Simulation summary

[r2SCAN+rVV10] amorphous InGaZnO₄ surface at a coverage of 6.9 OH per nm², O atom (in C7H12NOZr; bonded to H and Zr) of the adsorbed product of the step O-Zr(C5H5)(NMe2)2* + H2O → O-Zr(C5H5)(NMe2)(OH)* + HNMe2 (earlier: ZrCp(NMe2)3 binds at O-H and loses NMe2 as HNMe2), adsorption density 0.86 nm⁻² (remark: one small patch, and a learned potential made the glass; the surface is metastable, as it has a lower form; the product may have lower forms): d_O-H = 0.96 Å, d_O-Zr = 1.98 Å, height h above the top non-H atom of the adsorbate-free slab = 2.2 Å
[PBEsol ΔSCF on r2SCAN+rVV10 geometries] surface-hydroxylated m-HfO₂(001) (7.6 OH_br/nm²), Al atom (bonded to 3 Cl, and to O of the surface) of intact adsorbed AlCl3, adsorption density 0.95 nm⁻² (remark: not checked against measurements; at best metastable, as a reacted form is lower): Al 2p3/2 binding energy shift relative to Al bonded to 3 Cl in gas-phase AlCl₃ = -2.71 eV